{"compound": "Y5Si3", "space_group": "P6_3/mcm", "method": "r2SCAN+rVV10, from the optical spectrum", "conduction-electron plasma energy [eV]": 1.75}
{"compound": "Ti2O2N", "space_group": "C2/m", "method": "r2SCAN, from the optical spectrum", "conduction-electron plasma energy [eV]": 3.28}
{"compound": "TiW2Re", "space_group": "F-43m", "method": "r2SCAN, from the optical spectrum", "conduction-electron plasma energy [eV]": 6.26}
{"compound": "SrCuPF", "space_group": "P4/mmm", "method": "r2SCAN+rVV10, from the optical spectrum", "conduction-electron plasma energy [eV]": 2.48}
{"compound": "AgTe3", "space_group": "Im-3m", "system": "wavelength: 633, thickness: 10", "method": "r2SCAN+rVV10, from the optical spectrum", "conduction-electron plasma energy [eV]": 6.81}
{"compound": "Ni3Pd5", "space_group": "P4/mmm", "method": "r2SCAN, from the optical spectrum", "conduction-electron plasma energy [eV]": 6.37}
{"compound": "SrPd2Al2", "space_group": "I4/mmm", "method": "r2SCAN, from the optical spectrum", "conduction-electron plasma energy [eV]": 5.68}
{"compound": "NbS4", "space_group": "P4/mcc", "method": "r2SCAN, from the optical spectrum", "conduction-electron plasma energy [eV]": 3.12}
{"compound": "TaVTc2", "space_group": "Fm-3m", "method": "r2SCAN, from the optical spectrum", "conduction-electron plasma energy [eV]": 4.28}
{"compound": "MgTiON", "space_group": "P4/mmm", "method": "r2SCAN, from the optical spectrum", "conduction-electron plasma energy [eV]": 4.82}
{"compound": "Y2ON", "space_group": "I4_1/amd", "method": "r2SCAN, from the optical spectrum", "conduction-electron plasma energy [eV]": 5.83}
{"compound": "Ca5BiO5", "space_group": "P4/mmm", "method": "r2SCAN, from the optical spectrum", "conduction-electron plasma energy [eV]": 4.37}
{"compound": "PbCuOSe", "space_group": "I4/mmm", "method": "r2SCAN, from the optical spectrum", "conduction-electron plasma energy [eV]": 2.48}
{"compound": "Ge4Te5", "space_group": "P-3m1", "method": "r2SCAN+D4, from the optical spectrum", "conduction-electron plasma energy [eV]": 3.68}
{"compound": "KCa3Nb4O12", "space_group": "Im-3", "method": "r2SCAN, from the optical spectrum", "conduction-electron plasma energy [eV]": 4.18}
{"compound": "Ba3LaV2Mo2O12", "space_group": "Pn-3m", "system": "wavelength: 555, thickness: 200", "method": "r2SCAN, from the optical spectrum", "conduction-electron plasma energy [eV]": 1.47}
{"compound": "Ta2WFe", "space_group": "Fm-3m", "method": "r2SCAN, from the optical spectrum", "conduction-electron plasma energy [eV]": 3.90}
{"compound": "AgWO3", "space_group": "Pm-3m", "method": "r2SCAN, from the optical spectrum", "conduction-electron plasma energy [eV]": 5.10}
{"compound": "Ca2YC6", "space_group": "C2/m", "method": "r2SCAN, from the optical spectrum", "conduction-electron plasma energy [eV]": 3.06}
{"compound": "Sc3SbTe2", "space_group": "Immm", "method": "r2SCAN+rVV10, from the optical spectrum", "conduction-electron plasma energy [eV]": 4.25}
{"compound": "K2HfTe2Cl", "space_group": "P-3m1", "method": "r2SCAN+rVV10, from the optical spectrum", "conduction-electron plasma energy [eV]": 2.69}
{"compound": "KBa2Ag3Te6", "space_group": "Pmmn", "method": "r2SCAN+rVV10, from the optical spectrum", "conduction-electron plasma energy [eV]": 3.96}
{"compound": "SrSc4O6", "space_group": "Cmcm", "method": "r2SCAN, from the optical spectrum", "conduction-electron plasma energy [eV]": 2.72}
{"compound": "Li4SiB2", "space_group": "P-6m2", "method": "r2SCAN, from the optical spectrum", "conduction-electron plasma energy [eV]": 5.22}